r2SCAN+SOC run on hexagonal GaHf₂C in P6₃/mmc, #194 finished: calculated VBM–CBM gap = 0.00 eV
DFT-HSE06 run on (001)-oriented cubic Zn₂Mo₃N surface in P4₁32, #213, 10.1-Å-thick slab finished: calculated VBM–CBM gap = 0.00 eV
DFT-HSE06 run on Co2NiAg in I4/mmm finished: calculated VBM–CBM gap = 0.00 eV
DFT-HSE06 run on hexagonal GaBa₆Sb₂ in P-62m, #189 finished: calculated VBM–CBM gap = 0.00 eV
HISS run on AgP3O8 in C2/m, (110) surface, 4.1 Å film finished: calculated VBM–CBM gap = 5.99 eV
DFT-PBEsol run on NiCo₂Ru₂Si₁₀, (110) film, thickness t ≈ 9 Å (ordered-cell indices), W substitution at the outermost Co sites finished: calculated VBM–CBM gap = 0.00 eV
HSE03 run on LaAuS2 in C2/m, (010) surface, 6.9 Å film finished: calculated VBM–CBM gap = 2.09 eV
HSE12 run on Ir3Si2 in P-3m1, (11-20) surface, 4.0 Å film finished: calculated VBM–CBM gap = 0.00 eV
DFT-HSE06 run on LaPd5Al2 in I4/mmm, (100) surface, 4.2 Å film finished: calculated VBM–CBM gap = 0.00 eV
TASK run on orthorhombic Tl₂RbCs₃Cl₁₀ in Pmm2, #25 finished: calculated VBM–CBM gap = 3.24 eV
DFT (LDA) run on Ti3Ga in Pm-3m, (111) surface, 9.2 Å film finished: calculated VBM–CBM gap = 0.00 eV
DFT-HSE06 run on (100)-oriented tetragonal Sn₃AuBa surface in I4mm, #107, 7.5-Å-thick slab finished: calculated VBM–CBM gap = 0.00 eV
PBEsol+DMFT run on cubic CoCu₃Se₄ in P-43m, #215 finished: calculated VBM–CBM gap = 0.00 eV
DFT-HSE06 run on orthorhombic Rh₃RuZr₄ in Amm2, #38 finished: calculated VBM–CBM gap = 0.00 eV
optPBE-vdW run on orthorhombic HgAg₂SiS₄ in Pmn2₁, #31 finished: calculated VBM–CBM gap = 0.63 eV
DFT (LDA) run on (100)-oriented tetragonal CuAuSrGe₂ surface in I-4m2, #119, 4.3-Å-thick slab finished: calculated VBM–CBM gap = 0.00 eV